With HISS, we obtain for an N dangling bond (backed by two Ga and one Al) near the interface of Si3N4 on the polar faces of Al0.25Ga0.75N (0.8 Å into the Al0.25Ga0.75N from interface 2, the N face, (000-1), of Al0.25Ga0.75N against Si3N4, total charge +1, reaction: N-H + H on an anion → bare N + H2) (remark: one path at one site in one model; an end point may not be fully relaxed; more than one step, with one saddle converged; a lower spin state wasn't relaxed; not checked against measurements) a saddle-point energy referenced to the lone neutral dangling bond, a free H$_2$ molecule and a hole at the Al$_{0.25}$Ga$_{0.75}$N VBM of -0.53 eV.